| Crystal | Symmetry | System | Theory | Remark | Result | experimental value |
|---|---|---|---|---|---|---|
| ZrTi2Te6 | P-31m | - | PBEsol+DMFT | - | calculated band gap 0.00 eV | - |
| Ca4Ag2ZnGa | R-3m | (11-20) surface, 5.1 Å film | WC | - | work function Φ 1.86 eV | - |
| SrRuIrSi2 | I-4m2 | Pt substituting for Ru, 1-in-5 replacement | DFT-HSE06 | - | average DOS within approximately ±0.4 eV of the Fermi level 0.256 states/eV per atom | - |
| (11-20)-oriented ordered LiNbSe1.5S0.5 surface | P3m1 | 8.6 Å thick | r²SCAN+D3(BJ)-ATM | - | E_vac − E_VBM 4.47 eV | - |
| Ba2Ag4Zn3Ga | C222 | Pt substituting for Ag (site 1 of 3), 1 in 12 | SG4 | - | average DOS within approximately ±0.4 eV of the Fermi level 0.503 states/eV per atom | - |
| Pd6NiAu2Sn6 | P3m1 | In substituting for Sn (site 4 of 6), 1-in-18 replacement | DFT-r2SCAN | - | a 4.428 angstrom; c lattice constant 16.67 angstrom; average distance from the dopant site to its 6 nearest neighbors 2.730 angstrom; lattice volume change on a per-atom basis -0.202 % | - |
| NbO | Pm-3m | (110) surface, 6.9 Å film | optB88-vdW | - | average DOS within approximately ±0.2 eV of the Fermi level 0.796 states/eV per atom | - |
| (100)-oriented VAlO3 surface | P2_1/m | 19.6 Å thick | PET-OMat-S (machine-learned potential) | not the ground state | E_surf 1.44 J m⁻² | - |
| Mn5Si3-type Zr5Si3 | P6_3/mcm | Ca substituting for Zr (15-fold site), 1-in-20 replacement | r²SCAN+SOC | doubtful: it includes the strain energy of another functional's geometry | ΔE_sub 1.34 eV | - |
| Rh3Pd | I4/mmm | (100) surface, 5.7 Å film | DFT-PBEsol | - | average DOS within approximately ±0.2 eV of the Fermi level 1.645 states/eV per atom | - |
| Ag9In4 | P-43m | neutral Ag vacancy (site 5 of 6), 52-atom cell | r²SCAN+D4 | - | average DOS within approximately ±0.4 eV of the Fermi level 0.220 states/eV per atom | - |
| hafnon (hafnium orthosilicate) | - | - | DD-r²SCANH | - | calculated largest spacing between adjacent energy levels near the Fermi level 8.617 eV; calculated energy gap between occupied and unoccupied states 8.617 eV | HfSiO4 (amorphous): band gap = 6.0 eV |
| TiV2Si6 | C222 | - | DFT-r2SCAN | - | enthalpy of formation -0.48 eV/atom | - |
| Mg2Pd2Ga3 | C2/m | - | DFT-PBEsol | - | average DOS within approximately ±0.2 eV of the Fermi level 0.267 states/eV per atom; arithmetic mean of the Voigt and Reuss shear moduli 44.83 GPa; Young's modulus (Voigt–Reuss–Hill average) 115.8 GPa; polycrystalline Poisson's ratio ν (Hill average) 0.292; longitudinal wave velocity of the polycrystalline aggregate 4.791 km s⁻¹; transverse sound velocity vt of the polycrystalline aggregate 2.598 km s⁻¹ | - |
| CdHg2S2Se | Cmc2_1 | Cl substituting for Se, 1-in-6 replacement | PET-OMat-S (machine-learned potential) | - | ΔE_sub -0.86 eV | - |
| (100)-oriented Nb6WRh surface | I4/mmm | 9.1 Å thick | DFT-HSE06 | - | average DOS within approximately ±0.2 eV of the Fermi level 0.754 states/eV per atom | - |
| SrHfIr2Al | I-4m2 | neutral vacancy on the Ir sublattice, relative to the pure elements, supercell of 25 atoms | GAM | doubtful: it includes the strain energy of another functional's geometry | formation enthalpy 2.22 eV | - |
| Fe2Al | I4/mmm | - | PET-OMat-S (machine-learned potential) | - | arithmetic mean of the Voigt and Reuss shear moduli 72.89 GPa; Young's modulus (Voigt–Reuss–Hill average) 181.4 GPa; single-crystal elastic constant C11 153.1 GPa; single-crystal elastic constant C12 75.45 GPa; single-crystal elastic constant C13 108.5 GPa; single-crystal elastic constant C33 210.0 GPa | - |
| (10-10)-oriented NiAl5 surface | P-3m1 | 4.9 Å thick | DFT-PBEsol | - | work function Φ 4.16 eV | - |
| SrNi2Ga9 | P6/mmm | Cd substituting for Ga (2-fold site), 1-in-18 replacement | DFT-r2SCAN | - | average DOS within approximately ±0.4 eV of the Fermi level 0.315 states/eV per atom | - |
| (11-20)-oriented Y2InP surface | R-3m | 7.7 Å thick | DFT-r2SCAN | - | work function Φ 3.04 eV | - |
| ordered CdAs1.25P0.75 | P1 | - | DFT-PBEsol | - | enthalpy of formation -0.03 eV/atom | - |
| ordered In0.75Ga0.25Se0.75S0.25 | - | neutral S-on-In antisite defect (next to 1 Ga and 3 Se) in a sheet, 32-atom host supercell | DFT-HSE06 | - | calculated largest spacing between adjacent energy levels near the Fermi level 1.091 eV; calculated energy gap between occupied and unoccupied states 1.091 eV; total spin magnetic moment of the cell 1 Bohr magnetons; highest spin magnetic moment among all atomic sites 0.529 Bohr magnetons | - |
| (100)-oriented WTi3Mo2C6 surface | C2/m | 13.7 Å thick | r²SCAN+SOC | doubtful: it includes the strain energy of another functional's geometry | E_surf 3.14 J m⁻² | - |